Formula	Case	Method	Remark	Result
amorphous silicon oxycarbide with 9% C and no H (modelled as Si42C10O64)	one HF molecule	transition-state theory on r2SCAN on r2SCAN+rVV10 geometries	not checked against measurements; the glass is a bond-switching model; for the intact gas, which may also react with the glass; uncertain by an order of magnitude or more; a real film may be far more permeable; in some cells a lower path may be missing, or one of the path's saddles is unconfirmed, so the barrier may be too low	log10 P (P in mol m⁻¹ s⁻¹ Pa⁻¹, dilute gas, 200 °C, median of 5 cells) -14.9; log10 P (P in mol m⁻¹ s⁻¹ Pa⁻¹, dilute gas, 400 °C, median of 5 cells) -14.9; log10 P (P in mol m⁻¹ s⁻¹ Pa⁻¹, dilute gas, 900 °C, median of 5 cells) -14.8
silicon (amorphous, hydrogenated, 10 at.% H, cell formula H12Si108)	one NO molecule	transition-state theory on r2SCAN on r2SCAN+rVV10 geometries	not checked against measurements; a learned potential made the glass; the search can miss sites where the gas takes an electron or reacts; for the intact gas, which may also react with the glass; may be too low, as a cell with no path isn't counted; uncertain by an order of magnitude or more; a real film may be far more permeable; in some cells the gas reacts beyond the saddle	log10 of the permeability in mol/(m s Pa) (dilute gas, 25 °C, median from one cell) -40.7; log10 of the permeability in mol/(m s Pa) (dilute gas, 200 °C, median from one cell) -31.4; log10 of the permeability in mol/(m s Pa) (dilute gas, 400 °C, median from one cell) -26.6
amorphous phase of ZrO2	one N2 molecule	transition-state theory on r2SCAN on r2SCAN+rVV10 geometries	not checked against measurements; a learned potential made the glass; for the intact gas, which may also react with the glass; uncertain by an order of magnitude or more; a real film may be far more permeable; in some cells one of the path's saddles is unconfirmed, so the barrier may be too low, or a lower path may be missing	log10 P (P in mol m⁻¹ s⁻¹ Pa⁻¹, dilute gas, 25 °C, median of 5 cells) -104.6; log10 P (P in mol m⁻¹ s⁻¹ Pa⁻¹, dilute gas, 200 °C, median of 5 cells) -71.8; log10 P (P in mol m⁻¹ s⁻¹ Pa⁻¹, dilute gas, 400 °C, median of 5 cells) -55.1
amorphous SiOCN network in which 11% of the atoms are hydrogen (simulation cell Si40O40N18C10H14)	one N2 molecule	transition-state theory on r2SCAN+rVV10	not checked against measurements; the glass is a bond-switching model; for the intact gas, which may also react with the glass; uncertain by an order of magnitude or more; a real film may be far more permeable	log10 P (P in mol m⁻¹ s⁻¹ Pa⁻¹, dilute gas, 25 °C, median of 5 cells) -29.5; log10 P (P in mol m⁻¹ s⁻¹ Pa⁻¹, dilute gas, 200 °C, median of 5 cells) -24.1; log10 P (P in mol m⁻¹ s⁻¹ Pa⁻¹, dilute gas, 400 °C, median of 5 cells) -21.3